- the reaction CH3C(CH)(CH3)NH2* → CH3C(C)(CH3)NH2* + H* on Rh(111): r2SCAN+rVV10//rev-vdW-DF2 (remark: not checked against measurements; the slab's lower magnetic state isn't used) reaction energy for separately adsorbed reactants and products -0.38 eV
- reaction Ru(PhEt)* → Ru(cyclo[C(CHCH3)CHCHCHCHCH])* + H* on Ru(0001), PhEt: ethylbenzene: r2SCAN+rVV10//rev-vdW-DF2 (remark: this method puts whole depositions too far uphill) reaction energy for separately adsorbed reactants and products -0.71 eV